Simulation summary

We ran B3LYP-D4/C-PCM on the first transition state in the aqueous cleavage of the Si-H bond of SiH(SiH3)2-H (a cluster model of silicon) by OH⁻ (2 further explicit waters, etchant at 1 mol/L, associative path; at this point: Si-O forms) and found that its silicon–hydrogen separation along the bond to the leaving group is 1.486 Å, its modulus of the imaginary frequency ωi is 97 1/cm, its forming Si–O bond distance is 2.279 Å and its angle between the forming bond and the leaving-group bond is 78 deg.
When gaseous Y(NHMe)3 is calculated with PBE0-D3(BJ), the molecular dipole moment is 0.53 D, the HOMO energy level is -5.75 eV, the computed ε_LUMO − ε_HOMO is 4.64 eV, the zero point energy is 415.4 kJ mol⁻¹, the S° at T = 298 K is 464 J/(mol K) and the harmonic ν̃ of the most intense IR band is 2975 1/cm.
We ran HSE06-D3(BJ)//r2SCAN+rVV10 on the reaction [C2H3O2]* + HfCp(NMe2)3 → NMe2* + [C2H3O2]Hf(C5H5)(NMe2)2 (HfCp(NMe2)3 = (cyclopentadienyl)tris(dimethylamido)hafnium) at a full inhibitor layer of acetic acid (bound by AcOH + OH* → C2H3O2* + H2O; 3.4 per nm²) on amorphous SiO2 with 4.1 OH per 100 Å² of surface (1.45 nm² cell) (remark: not checked against measurements; an unconfirmed saddle; one patch of a glass that a learned potential made; the slab has a lower form) and found that its transition-state energy relative to the separated reactants is 0.28 eV and its reaction barrier from the adsorbed state is 1.10 eV.
We ran r2SCAN ΔSCF on the F-Bi pair (F_i–Bi_Si) in c-Si (charge 0, atom: Bi with 4 Si at 2.62 to 2.75 Å, part of the defect) (remark: such values missed their lab check, which had only other elements; one k-point can split like atoms by about 0.3 eV; the frozen core may make Bi's shifts too large) and found that its Bi 4f core-level shift with respect to Bi_Si in the +1 charge state is -0.63 eV, its initial-state Bi 4f binding-energy shift with respect to the Bi_Si defect with charge +1 is -0.63 eV and its final-state screening term in ΔEB(Bi 4f) relative to Bi_Si(q = +1) is 0.00 eV.